First-principles data

[r2SCAN with HSE06 band edges] Ba2PtZrO6 (Fm-3m), La on Ba's site (remark: further charges may be stable): trap level E_t − E_v (+/0) = 2.71 eV, trap depth E_c − E_t (+/0) = 0.60 eV
[r²SCAN] VCrPd4 (P4/mmm): principal EFG component V_zz at the V site = -1.27 ×10²¹ V/m², V quadrupolar asymmetry parameter η_Q = 0.37, magnitude of e²qQ/h at the V site = 1.59 MHz, highest zero-field quadrupole resonance frequency of the V nuclei = 0.337 MHz, principal EFG component V_zz at the Cr site = -0.28 ×10²¹ V/m², Cr quadrupolar asymmetry parameter η_Q = 0.13
[r²SCAN] Y2Ir3AuGa4 (P-4m2), 197Au Mössbauer spectrum: Mössbauer quadrupole splitting of gold = 1.96 mm/s, principal EFG component V_zz at the Au site = 18.5 ×10²¹ V/m², Au quadrupolar asymmetry parameter η_Q = 0.00
[r2SCAN + spin-orbit coupling] CaCu5-type YFe5 (P6/mmm): m_orb(Y) for M ∥ c = -0.009 μB, orbital magnetic moment of yttrium with spins along the a axis = -0.006 μB
[r²SCAN] Y2AuZn3 (Fmmm): principal EFG component V_zz at the Au site = 40.0 ×10²¹ V/m², Au quadrupolar asymmetry parameter η_Q = 0.06, magnitude of e²qQ/h at the Au site = 529 MHz, highest zero-field quadrupole resonance frequency of the Au nuclei = 265 MHz
[r2SCAN + spin-orbit coupling] Sc2Co2Ge (Immm): orbital moment μ_L of Sc for b-axis magnetisation = -0.011 μB, orbital moment μ_L of Ge for b-axis magnetisation = 0.003 μB, m_orb(Sc) for M ∥ c = -0.006 μB, m_orb(Co) for M ∥ c = 0.054 μB, m_orb(Ge) for M ∥ c = 0.001 μB
[r2SCAN with HSE06 band edges] Ca2SnO4 (Pbam), Sb on Sn's site: no. of unpaired electrons for defect charge -1 = 0.00
[r²SCAN] ZnGe(PO4)2 (C2/m), at 300 K: 50% thermal conductivity accumulation frequency = 147 cm-1
[r2SCAN + spin-orbit coupling] Mn5Co6Si (Immm): magneto-crystalline anisotropy energy density K_MCA = 0.17 MJ/m³, magnetic anisotropy energy (MAE) = 0.013 meV per magnetic atom, anisotropy field = 0.24 T, magnetic hardness parameter = 0.26, upper limit of the energy product = 296 kJ/m³
[r2SCAN+rVV10] BaAuI6 (P-1): principal EFG component V_zz at the Au site = 10.2 ×10²¹ V/m², Au quadrupolar asymmetry parameter η_Q = 0.45
[r2SCAN+rVV10 with dielectric-dependent hybrid r2SCAN band edges] cubic GaAs(111)B/cubic AlAs(111)A heterointerface, coincidence cell 3 (remark: not checked against measurements): conduction-band edge of GaAs above that of AlAs = -0.24 eV; vs experiment: the interface of GaAs with AlAs: conduction band offset = 0.29 eV (AlAs's edge is the higher, 300 K)
[DD-RSH-CAM] Ba2CaUO6 (C2/m), vacancy on the O sublattice (V_O), site 8j at 0.04 0.26 0.31 (remark: further charges may be stable): trap level E_t − E_v (2+/+) = 2.55 eV, trap depth E_c − E_t (2+/+) = 3.31 eV, trap level E_t − E_v (+/0) = 4.03 eV, trap depth E_c − E_t (+/0) = 1.82 eV
[r²SCAN] Mg2Ir2In (Immm): magnitude of e²qQ/h at the Ir site = 555 MHz, highest zero-field quadrupole resonance frequency of the Ir nuclei = 282 MHz
[r2SCAN+rVV10] Sr5BiAs2 (I4/mcm): volume per atom = 34 Å3/atom
[r²SCAN] MnNi3Al2 (P-3m1): stiffness coefficient c44 = 50.9 GPa, stiffness coefficient c14 = -59.6 GPa
[r²SCAN] SrMgAu2Ge2 (P-3m1): magnitude of e²qQ/h at the Au site = 304 MHz, highest zero-field quadrupole resonance frequency of the Au nuclei = 152 MHz
[r²SCAN] SrAuScSe3 (C2/m), 197Au Mössbauer spectrum: Mössbauer quadrupole splitting of gold = 1.20 mm/s, principal EFG component V_zz at the Au site = 11.2 ×10²¹ V/m², Au quadrupolar asymmetry parameter η_Q = 0.31
[r2SCAN+rVV10] K3Na2AuP2 (P63/mmc): principal EFG component V_zz at the Au site = -67.6 ×10²¹ V/m², Au quadrupolar asymmetry parameter η_Q = 0.00
[r2SCAN+rVV10] TaSeS (P3m1): luminous transmittance T_lum for a 10 nm thin film = 56 %
[HSE06 + spin-orbit coupling] ordered BaTe0.5Se0.5 (Pmmn): ratio of electrical conductivity to relaxation time at 900 K without doping = 1.2e-05 ×10¹⁸ per Ω m s
[r²SCAN] BaAg2Hg2O4 (P4/nbm): principal EFG component V_zz at the Hg site = -63.5 ×10²¹ V/m², Hg quadrupolar asymmetry parameter η_Q = 0.17, magnitude of e²qQ/h at the Hg site = 594 MHz, highest zero-field quadrupole resonance frequency of the Hg nuclei = 299 MHz
[r²SCAN] NiAuSb2 (P-3m1): magnitude of e²qQ/h at the Au site = 211 MHz, highest zero-field quadrupole resonance frequency of the Au nuclei = 106 MHz
[HSE] KBaFe2Cl8 (P-1): largest unsigned sphere-projected magnetic moment among iron sites = 4.08 μB, largest unsigned sphere-projected magnetic moment among chlorine sites = 0.16 μB
[r²SCAN] SrHf4(PO4)6 (R-3), at 300 K: phonon thermal conductivity along the a axis = 1.3 W/m·K, b-axis lattice thermal conductivity = 1.3 W/m·K, c-axis lattice thermal conductivity = 1.2 W/m·K